Computed values

Formula; Space group; System; Theory; Electron effective mass m* [m₀]
InSr2SbN4; C2/m, monoclinic; -; DFT (PBE); 0.12
Ti2SiGeO8; Imm2, orthorhombic; cell parameters taken from Sn2SiGeO8; DFT (PBEsol); 0.94
AlBN2; Pmm2, orthorhombic; -; DFT (LDA); 0.48
Li3TaO4; Pmn21; -0.5% uniaxial strain along [001]; DFT (PBEsol); 0.67
Y2GeSiO7; Cm, monoclinic; uniaxial strain ε = +1.5% along [001]; DFT (r2SCAN); 0.48
YHF2; P4/mmm; -; DFT (LDA); 1.76
hexagonal BN; -; -; DFT (LDA); 0.50
AlGa2P2As; P3m1, trigonal; -; DFT (PBEsol); 0.36
MgZn3S2Se2; P3m1; +1% uniaxial strain along [1-100]; optB88-vdW; 0.16
AlB7N8; Cm, monoclinic; -; PBE+D3(BJ); 1.61
GaScCu2O4; P-3m1, trigonal; -; mBJ; 0.57
AsNbO4; Pnna, orthorhombic; -; DFT (PBE); 1.08